Crystal & Case & Functional & Remark & Result \\
\hline
the gas-phase reaction AsCl2(NEt2) → AsCl2 + NEt2 & - & a collision-limit estimate on CCSD(T)//PBE0-D3(BJ) & not checked against measurements & log10 of the upper limit to the high-pressure-limit rate constant (s⁻¹) at 200 °C -8.1; log10 of the upper limit to the high-pressure-limit rate constant (s⁻¹) at 300 °C -3.3; log10 of the upper limit to the high-pressure-limit rate constant (s⁻¹) at 400 °C 0.1 \\
gas-phase reaction CH2F2 → CH2F + F & - & a collision-limit estimate on CCSD(T)//PBE0-D3(BJ) & not checked against measurements & log10 of the upper limit to the high-pressure-limit rate constant (s⁻¹) at 200 °C -37.0; log10 of the upper limit to the high-pressure-limit rate constant (s⁻¹) at 300 °C -27.5; log10 of the upper limit to the high-pressure-limit rate constant (s⁻¹) at 400 °C -20.7 \\
gas-phase reaction TiCl3(OCH2CF3) → TiCl3 + OCH2CF3 & - & a collision-limit estimate on r²SCAN-D4//PBE0-D3(BJ) & not checked against measurements & log10 of the upper limit to the high-pressure-limit rate constant (s⁻¹) at 200 °C -24.9; log10 of the upper limit to the high-pressure-limit rate constant (s⁻¹) at 300 °C -17.2; log10 of the upper limit to the high-pressure-limit rate constant (s⁻¹) at 400 °C -11.8 \\
the gas-phase reaction [Li(NEtMe)]2 → 2 Li(NEtMe) & - & a collision-limit estimate on ωB97M(2)//PBE0-D3(BJ) & not checked against measurements & log10 of the upper limit to the high-pressure-limit rate constant (s⁻¹) at 200 °C -5.4; log10 of the upper limit to the high-pressure-limit rate constant (s⁻¹) at 300 °C -1.0; log10 of the upper limit to the high-pressure-limit rate constant (s⁻¹) at 400 °C 2.0 \\
gas-phase reaction Sc(OH)3 → Sc(OH)2 + OH & - & a collision-limit estimate on ωB97M-V//PBE0-D3(BJ) & not checked against measurements & log10 of the upper limit to the high-pressure-limit rate constant (s⁻¹) at 200 °C -40.9; log10 of the upper limit to the high-pressure-limit rate constant (s⁻¹) at 300 °C -30.8; log10 of the upper limit to the high-pressure-limit rate constant (s⁻¹) at 400 °C -23.7 \\
gas-phase reaction [Ga(OMe)]2 → 2 Ga(OMe) & - & a collision-limit estimate on ωB97M(2)//PBE0-D3(BJ) & not checked against measurements & log10 of the upper limit to the high-pressure-limit rate constant (s⁻¹) at 200 °C 4.8; log10 of the upper limit to the high-pressure-limit rate constant (s⁻¹) at 300 °C 7.1; log10 of the upper limit to the high-pressure-limit rate constant (s⁻¹) at 400 °C 8.7 \\
gas-phase reaction V(NtBu)Cl3 → V(NtBu)Cl2 + Cl & - & a collision-limit estimate on ωB97M(2)//PBE0-D3(BJ) & not checked against measurements & log10 of the upper limit to the high-pressure-limit rate constant (s⁻¹) at 200 °C -23.8; log10 of the upper limit to the high-pressure-limit rate constant (s⁻¹) at 300 °C -16.5; log10 of the upper limit to the high-pressure-limit rate constant (s⁻¹) at 400 °C -11.4 \\
gas-phase reaction Fe(C6H6)(cod) → Fe(C6H6) + cod & cod: 1,5-cyclooctadiene & a collision-limit estimate on PBE0-D3(BJ) & not checked against measurements; the functionals disagree widely & log10 of the upper limit to the high-pressure-limit rate constant (s⁻¹) at 200 °C -1.2; log10 of the upper limit to the high-pressure-limit rate constant (s⁻¹) at 300 °C 2.7; log10 of the upper limit to the high-pressure-limit rate constant (s⁻¹) at 400 °C 5.3 \\
gas-phase reaction Pt(CO)3(py) → Pt(CO)2(py) + CO & py: pyridine & a collision-limit estimate on CCSD(T)//PBE0-D3(BJ) & not checked against measurements & log10 of the upper limit to the high-pressure-limit rate constant (s⁻¹) at 200 °C 12.1 \\
gas-phase reaction [Sc(NMe2)3]2 → 2 Sc(NMe2)3 & - & a collision-limit estimate on PBE0-D3(BJ) & not checked against measurements & log10 of the upper limit to the high-pressure-limit rate constant (s⁻¹) at 200 °C -8.0; log10 of the upper limit to the high-pressure-limit rate constant (s⁻¹) at 300 °C -3.2; log10 of the upper limit to the high-pressure-limit rate constant (s⁻¹) at 400 °C 0.1 \\
gas-phase reaction Ge(OEt)4 → Ge(OEt)3 + OEt & - & a collision-limit estimate on CCSD(T)//PBE0-D3(BJ) & not checked against measurements & log10 of the upper limit to the high-pressure-limit rate constant (s⁻¹) at 200 °C -22.9; log10 of the upper limit to the high-pressure-limit rate constant (s⁻¹) at 300 °C -15.1; log10 of the upper limit to the high-pressure-limit rate constant (s⁻¹) at 400 °C -9.7 \\
the gas-phase reaction Cu(hfac)(vtms) → Cu(hfac) + SiMe3(vinyl) & hfac: hexafluoroacetylacetonato, vtms: vinyltrimethylsilane & a collision-limit estimate on ωB97M(2)//PBE0-D3(BJ) & not checked against measurements & log10 of the upper limit to the high-pressure-limit rate constant (s⁻¹) at 200 °C -2.0; log10 of the upper limit to the high-pressure-limit rate constant (s⁻¹) at 300 °C 1.8; log10 of the upper limit to the high-pressure-limit rate constant (s⁻¹) at 400 °C 4.5 \\
gas-phase reaction ZrCl4(OMe2) → ZrCl4 + Me2O & - & a collision-limit estimate on CCSD(T)//PBE0-D3(BJ) & not checked against measurements & log10 of the upper limit to the high-pressure-limit rate constant (s⁻¹) at 200 °C 9.3; log10 of the upper limit to the high-pressure-limit rate constant (s⁻¹) at 300 °C 10.7; log10 of the upper limit to the high-pressure-limit rate constant (s⁻¹) at 400 °C 11.7 \\
the gas-phase reaction Rh(OAc)3 → Rh(OAc)2 + OAc & - & a collision-limit estimate on ωB97M(2)//PBE0-D3(BJ) & not checked against measurements & log10 of the upper limit to the high-pressure-limit rate constant (s⁻¹) at 200 °C -14.8; log10 of the upper limit to the high-pressure-limit rate constant (s⁻¹) at 300 °C -8.7; log10 of the upper limit to the high-pressure-limit rate constant (s⁻¹) at 400 °C -4.4 \\
the gas-phase reaction GeF3(OH) → GeF2(OH) + F & - & a collision-limit estimate on r²SCAN-D4//PBE0-D3(BJ) & not checked against measurements & log10 of the upper limit to the high-pressure-limit rate constant (s⁻¹) at 200 °C -38.6; log10 of the upper limit to the high-pressure-limit rate constant (s⁻¹) at 300 °C -28.8; log10 of the upper limit to the high-pressure-limit rate constant (s⁻¹) at 400 °C -21.9 \\
gas-phase reaction ScCp2(nPr) → ScCp2 + nPr & - & a collision-limit estimate on r²SCAN-D4//PBE0-D3(BJ) & not checked against measurements & log10 of the upper limit to the high-pressure-limit rate constant (s⁻¹) at 200 °C -5.2; log10 of the upper limit to the high-pressure-limit rate constant (s⁻¹) at 300 °C -0.7; log10 of the upper limit to the high-pressure-limit rate constant (s⁻¹) at 400 °C 2.4 \\